| Formula | System | Method | Remark | Result |
|---|---|---|---|---|
| SiO₂ (amorphous, low density) | one CO molecule, diffusion bottleneck in a single cell, Si10O10 ring, centred 2.86 Å from the closest atom of the pristine glass, closest O···O contact 2.92 Å | rev-vdW-DF2 on r²SCAN+rVV10 geometries | not checked against measurements; the glass is a bond-switching model | activation energy for permeation, from the gas phase to the top of the easiest path through the glass -0.12 eV; diffusion barrier (highest point on the lowest-barrier path through the glass, relative to the lowest-energy site) 0.15 eV |
| amorphous SiCN:H with a hydrogen content of 39 at.% (simulation cell Si₃₆N₂₂C₂₈H₅₄) | one HCl molecule, at the bottleneck of one cell, ring of 9 Si, 6 C and 3 N atoms, centered 2.03 Å from the nearest atom of the unperturbed glass, shortest contact H–C 1.95 Å | rev-vdW-DF2 on r²SCAN+rVV10 geometries | not checked against measurements; the glass is a bond-switching model; for the intact gas, which may also react with the glass; the top is approximate, as no saddle converged | activation energy for permeation, from the gas phase to the top of the easiest path through the glass 0.63 eV; diffusion barrier (highest point on the lowest-barrier path through the glass, relative to the lowest-energy site) 0.99 eV |
| glassy Ga₂O₃ | one He atom, passing through a ring of 5 Ga and 5 O at one periodic cell's bottleneck, centred 1.7 Å from the nearest atom of the undisturbed structure, closest contact 1.98 Å between He of the gas and O of the glass | PBE0-D3(BJ) on r²SCAN+rVV10 geometries | not checked against measurements; a learned potential made the glass | activation energy for permeation, from the gas phase to the top of the easiest path through the glass 1.18 eV; diffusion barrier (highest point on the lowest-barrier path through the glass, relative to the lowest-energy site) 0.99 eV |
| B/P co-doped amorphous silica (3 B and 2 P per 14 Si, Si₂₈B₆P₄O₇₅ supercell) | one Ar atom, at one cell's bottleneck, in a ring of 5 Si, 1 B, 1 P and 7 O atoms, centred 2.24 Å from the nearest atom of the undisturbed glass, closest contact Ar to B 2.65 Å | r²SCAN+rVV10 | not checked against measurements; the glass is a bond-switching model | activation energy for permeation, from the gas phase to the top of the easiest path through the glass 0.86 eV; diffusion barrier (highest point on the lowest-barrier path through the glass, relative to the lowest-energy site) 1.09 eV; ZPE correction to the permeation barrier 0.02 eV |
| amorphous SiOC (9 at.% C, no H, modeled as Si₄₂C₁₀O₆₄) | one Ar atom, passing through a ring of 9 Si and 9 O at one periodic cell's bottleneck, centred 2.46 Å from the nearest atom of the undisturbed structure, closest contact 2.61 Å between Ar of the gas and O of the glass | rev-vdW-DF2 on r²SCAN+rVV10 geometries | not checked against measurements; the glass is a bond-switching model | activation energy for permeation, from the gas phase to the top of the easiest path through the glass 0.68 eV; diffusion barrier (highest point on the lowest-barrier path through the glass, relative to the lowest-energy site) 0.95 eV |
| amorphous SiCN:H with a hydrogen content of 21 at.% (simulation cell Si₄₆N₃₂C₂₆H₂₈) | one NO molecule, bottleneck of a single cell, ring of 9 Si + 4 C + 5 N, center 1.43 Å from nearest unperturbed host atom, min. contact N–H 1.84 Å | r²SCAN on r²SCAN+rVV10 geometries | not checked against measurements; the glass is a bond-switching model; the search can miss sites where the gas takes an electron or reacts; for the intact gas, which may also react with the glass | activation energy for permeation, from the gas phase to the top of the easiest path through the glass 2.08 eV; diffusion barrier (highest point on the lowest-barrier path through the glass, relative to the lowest-energy site) 1.93 eV |
| OSG (SiCOH) with a Si-CH₂-Si to Si-O-Si ratio of 1:3 (Si₃₂C₁₆O₄₈H₃₂ cell) | one Cl2 molecule, site: bottleneck of one cell, ring atoms: 8 Si, 1 C, 7 O, center to nearest atom of undisturbed glass: 1.9 Å, closest contact: Cl–H 2.37 Å | r²SCAN on r²SCAN+rVV10 geometries | not checked against measurements; the glass is a bond-switching model; for the intact gas, which may also react with the glass; one of the path's saddles is unconfirmed, so the barrier may be too low | activation energy for permeation, from the gas phase to the top of the easiest path through the glass 4.34 eV; diffusion barrier (highest point on the lowest-barrier path through the glass, relative to the lowest-energy site) 4.45 eV |
| amorphous AlN | one H2 molecule, at one cell's bottleneck, in a ring of 3 Al and 3 N atoms, centred 1.63 Å from the nearest atom of the undisturbed glass, closest contact H to N 1.67 Å | PBE0-D3(BJ) on r²SCAN+rVV10 geometries | not checked against measurements; a learned potential made the glass; for the intact gas, which may also react with the glass | activation energy for permeation, from the gas phase to the top of the easiest path through the glass 4.69 eV; diffusion barrier (highest point on the lowest-barrier path through the glass, relative to the lowest-energy site) 4.28 eV |
| glassy Al₂SiO₅ | one triplet O2 molecule, at the bottleneck of one cell, ring of 4 Al, 2 Si and 6 O atoms, centered 1.46 Å from the nearest atom of the unperturbed glass, shortest contact O–O 2.38 Å | r²SCAN+rVV10 | not checked against measurements; a learned potential made the glass; the search can miss sites where the gas takes an electron or reacts | activation energy for permeation, from the gas phase to the top of the easiest path through the glass 2.37 eV; diffusion barrier (highest point on the lowest-barrier path through the glass, relative to the lowest-energy site) 2.49 eV; ZPE correction to the permeation barrier 0.05 eV |
| glassy Al₂O₃ | one Ar atom, diffusion bottleneck in a single cell, its center 2.03 Å from the closest atom of the guest-free glass, closest contact d(Ar–Al) = 2.37 Å | PBE0-D3(BJ) on r²SCAN+rVV10 geometries | not checked against measurements; a learned potential made the glass; bonds of the glass change; the gas only turns or shifts at the saddle | activation energy for permeation, from the gas phase to the top of the easiest path through the glass 4.65 eV; diffusion barrier (highest point on the lowest-barrier path through the glass, relative to the lowest-energy site) 2.94 eV |
| amorphous SiO₂ network averaging 1/6 OH group per Si atom (model stoichiometry Si₃₆O₇₅H₆) | one He atom, passing through a ring of 9 Si and 9 O at one periodic cell's bottleneck, centred 2.05 Å from the nearest atom of the undisturbed structure, closest contact 2.33 Å between He of the gas and O of the glass | rev-vdW-DF2 on r²SCAN+rVV10 geometries | not checked against measurements; the glass is a bond-switching model | activation energy for permeation, from the gas phase to the top of the easiest path through the glass 0.32 eV; diffusion barrier (highest point on the lowest-barrier path through the glass, relative to the lowest-energy site) 0.38 eV |
| hydrogenated amorphous Si network (H₁₂Si₁₀₈) in which 10% of the atoms are H | one triplet O2 molecule | r²SCAN on r²SCAN+rVV10 geometries | not checked against measurements; a learned potential made the glass; the search can miss sites where the gas takes an electron or reacts; for the intact gas, which may also react with the glass; may be too low, as a cell with no path isn't counted; in some cells the gas reacts beyond the saddle, or another electronic state may be lower | barrier to permeation (highest point of the easiest path through the glass, relative to the free gas, median from one cell) 1.44 eV; barrier to diffusion (highest point of the easiest path through the glass, relative to the lowest site, median from one cell) 1.26 eV |
| a-SiOCN containing 11 at.% H (Si₄₀O₄₀N₁₈C₁₀H₁₄ cell) | one HCl molecule, at one cell's bottleneck, in a ring of 9 Si, 2 C, 4 N and 3 O atoms, centred 1.8 Å from the nearest atom of the undisturbed glass, closest contact H to H 1.91 Å | r²SCAN+rVV10 | not checked against measurements; the glass is a bond-switching model; for the intact gas, which may also react with the glass | activation energy for permeation, from the gas phase to the top of the easiest path through the glass 1.06 eV; diffusion barrier (highest point on the lowest-barrier path through the glass, relative to the lowest-energy site) 1.62 eV; ZPE correction to the permeation barrier 0.07 eV |
| hydrogenated amorphous carbon (a-C:H) with 36% H (modelled as C96H54) | one triplet O2 molecule, at one cell's bottleneck, in a ring of 17 C atoms, centred 1.63 Å from the nearest atom of the undisturbed glass, closest contact O to H 1.96 Å | PBE0-D3(BJ) on r²SCAN+rVV10 geometries | not checked against measurements; the glass is a bond-switching model; the search can miss sites where the gas takes an electron or reacts; a lower path may be missing | activation energy for permeation, from the gas phase to the top of the easiest path through the glass 1.68 eV; diffusion barrier (highest point on the lowest-barrier path through the glass, relative to the lowest-energy site) 1.75 eV |
| amorphous TiO2 | one H2O molecule, at one cell's bottleneck, centred 2.04 Å from the nearest atom of the undisturbed glass, closest contact H to O 1.59 Å | r²SCAN on r²SCAN+rVV10 geometries | not checked against measurements; a learned potential made the glass; for the intact gas, which may also react with the glass; the gas only turns or shifts at the saddle; a lower path may be missing | activation energy for permeation, from the gas phase to the top of the easiest path through the glass 1.69 eV; diffusion barrier (highest point on the lowest-barrier path through the glass, relative to the lowest-energy site) 1.98 eV |
| sp²-hybridized amorphous BN | one H2 molecule, passing through a ring of 7 B and 7 N at one periodic cell's bottleneck, centred 2 Å from the nearest atom of the undisturbed structure, closest contact 1.93 Å between H of the gas and N of the glass | rev-vdW-DF2 on r²SCAN+rVV10 geometries | not checked against measurements; the glass is a bond-switching model; for the intact gas, which may also react with the glass | activation energy for permeation, from the gas phase to the top of the easiest path through the glass 1.50 eV; diffusion barrier (highest point on the lowest-barrier path through the glass, relative to the lowest-energy site) 1.71 eV |